Computed values

Task: estimate the PBEsol result for Sc2Zr2Cu (#139).
Answer: frequency of the lowest Γ-point optical mode (negative values denote imaginary frequencies) 80.01 cm-1, e-ph resistivity at 300 K (I ∥ ab) 70.50 μΩ-cm, ρ_ph(300 K) along c 118.7 μΩ-cm, e-ph coupling constant 1.024 and electron MFP at 300 K 1.626 nm

Q: What does HSE06 give for HfAuCu4 (#216) ((001) biaxial strain, ε = -1%)?
A: The frequency of the lowest Γ-point optical mode (negative values denote imaginary frequencies) is 97.29 cm-1.

Task: estimate the r2SCAN result for KB3S5 (#1) (-1.2% axial strain in the [010] direction).
Answer: frequency of the lowest Γ-point optical mode (negative values denote imaginary frequencies) 76.23 cm-1

Task: estimate the PBEsol result for Mg2Ga3AlO8 (#160) ((0001) biaxial strain, ε = -2.25%).
Answer: frequency of the lowest Γ-point optical mode (negative values denote imaginary frequencies) 117.7 cm-1, isotropic average of the lattice thermal conductivity tensor at 300 K 20.74 W m⁻¹ K⁻¹, κ_lat ⊥ c at 300 K 20.90 W m⁻¹ K⁻¹, lattice thermal conductivity κ_L along c at 300 K 20.42 W m⁻¹ K⁻¹ and isotropic average of the lattice thermal conductivity tensor at 300 K in the absence of isotopic disorder 20.95 W m⁻¹ K⁻¹

Task: estimate the PBEsol result for Pd2CuAl3 (P-3m1).
Answer: frequency of the lowest Γ-point optical mode (negative values denote imaginary frequencies) 90.42 cm-1, e-ph resistivity at 300 K (I ∥ ab) 6.835 μΩ-cm, ρ_ph(300 K) along c 9.848 μΩ-cm, e-ph coupling constant 0.289 and electron MFP at 300 K 17.87 nm

Q: What does PBEsol give for BeHgS2 (#8)?
A: The frequency of the lowest Γ-point optical mode (negative values denote imaginary frequencies) is 23.82 cm-1.

Q: What does PBEsol give for V2S3 (#167) (external pressure of 2 GPa)?
A: The frequency of the lowest Γ-point optical mode (negative values denote imaginary frequencies) is 144.3 cm-1.

Q: What does PBEsol give for ordered AlP0.5As0.5 (#156)?
A: The frequency of the lowest Γ-point optical mode (negative values denote imaginary frequencies) is 82.77 cm-1, the ⟨ε_∞⟩ is 8.917 and the n_avg (long-wavelength limit, mean over directions) is 2.986.

Q: What does PBEsol give for BaCu2HfS4 (#23) (+1.2% axial strain in the [100] direction)?
A: The frequency of the lowest Γ-point optical mode (negative values denote imaginary frequencies) is -27.24 cm-1, the ⟨ε_∞⟩ is 7.200 and the n_avg (long-wavelength limit, mean over directions) is 2.683.

Task: estimate the PBEsol result for CsInS2 (R-3m).
Answer: frequency of the lowest Γ-point optical mode (negative values denote imaginary frequencies) 56.20 cm-1, ⟨ε_∞⟩ 6.047 and n_avg (long-wavelength limit, mean over directions) 2.459

Q: What does PET-OMat-S (machine-learned potential) give for Cu2GeS3 (#157)?
A: The frequency of the lowest Γ-point optical mode (negative values denote imaginary frequencies) is -70.51 cm-1.

Q: What does HSE06 give for scheelite-type CaWO4 (-3% axial strain in the [001] direction)?
A: The frequency of the lowest Γ-point optical mode (negative values denote imaginary frequencies) is 91.37 cm-1.

Q: What does PET-OMat-S+D3(BJ) (machine-learned potential) give for Be2HgZnS4 (P3m1)?
A: The frequency of the lowest Γ-point optical mode (negative values denote imaginary frequencies) is 31.23 cm-1.

Q: What does r2SCAN give for AlW2Mo5 (#139)?
A: The frequency of the lowest Γ-point optical mode (negative values denote imaginary frequencies) is 143.7 cm-1.

Task: estimate the MACE-MPA-0 (machine-learned potential) result for CaPt3P (#107).
Answer: frequency of the lowest Γ-point optical mode (negative values denote imaginary frequencies) 75.53 cm-1

Task: estimate the PBEsol result for In4GeP2S (I-42m).
Answer: frequency of the lowest Γ-point optical mode (negative values denote imaginary frequencies) 55.66 cm-1